First-principles data

amorphous Al2O3 on amorphous InGaZnO4, added S atom (bonded to 1 Ga at 2.25 Å and 3 In at 2.55 to 2.77 Å; 1.6 Å into the amorphous InGaZnO4 from the interface) at an O vacancy with added S (charge 0; 1.6 Å into the amorphous InGaZnO4 from the interface) in a stack by PBEsol ΔSCF on HSE06 geometries (remark: atoms' shifts narrowly missed their lab check; one small model of the interface) -> S 2p3/2 BE vs. amorphous InGaZnO$_{4}$ VBM (calibrated to one measured line) 160.06 eV
a-Al$_{2}$O$_{3}$/a-In$_{3}$GaZn$_{2}$O$_{8}$ stack, added S atom (bonded to 4 Al at 2.33 to 2.45 Å; 0.4 Å into the amorphous Al2O3 from the interface) at an O vacancy with added S (charge 0; 0.4 Å into the amorphous Al2O3 from the interface) in a stack by HSE06 ΔSCF (remark: atoms' shifts narrowly missed their lab check; one small model of the interface; includes a wider rearrangement of the stack) -> core-level S 2p3/2 binding energy (on a scale that puts the mean O 1s line of the amorphous Al2O3 at 531 eV, calibrated to one measured line of each element) 160.76 eV
hydroxylated m-HfO$_{2}$(001) at a bridging OH coverage of 7.6 nm⁻², S atom (bonded to H and C, and to Hf of the surface; accepting an H bond from O) of intact adsorbed EtSH, surface concentration Γ = 0.95 nm⁻² by HSE06 ΔSCF on r2SCAN+rVV10 geometries (remark: its lab check passed, but had no case like this) -> S 2p3/2 binding energy (referenced to the vacuum level of the adsorbate-free surface, calibrated to one measured line) 169.06 eV
TiO$_{2}$(110) (rutile, clean surface), S atom (in SH; bonded to H, and to Ti of the surface; accepting an H bond from O) of the adsorbed product of the step H2S → SH* + H* (H2S dissociates at a bond to H), surface concentration Γ = 0.87 nm⁻² by HSE06 ΔSCF on r2SCAN+rVV10 geometries (remark: its lab check passed, but had no case like this; the product may have lower forms) -> S 2p3/2 binding energy (referenced to the vacuum level of the adsorbate-free surface, calibrated to one measured line) 167.51 eV
α-cristobalite SiO2(101) with 4.9 single silanols per nm², S atom (in FeHS; bonded to H and Fe; accepting an H bond from O) of the adsorbed product of the step O-Fe(C5H5)* + H2S → O-Fe(SH)* + CpH (earlier: FeCp2 binds at O-H and loses Cp as CpH), coverage 0.61 per nm² by HSE06 ΔSCF on r2SCAN+rVV10 geometries (remark: its lab check passed, but had no case like this; the product may have lower forms; less sure, as electrons probably drifted into a level that the hole pulls down) -> S 2p3/2 binding energy (referenced to the vacuum level of the adsorbate-free surface, calibrated to one measured line) 168.06 eV